r²SCAN gives CuSe (Cmcm) a bare plasma frequency ωpl of 3.21 eV, an rms electron group velocity at EF of 5.04 ×10⁵ m/s, a ρλ of 24.4 ×10⁻¹⁶ Ω m², a plasma frequency along the direction where it is lowest of 1.34 eV, a largest intraband plasma frequency of 3.92 eV and a ρλ product along the best axis of 16.2 ×10⁻¹⁶ Ω m².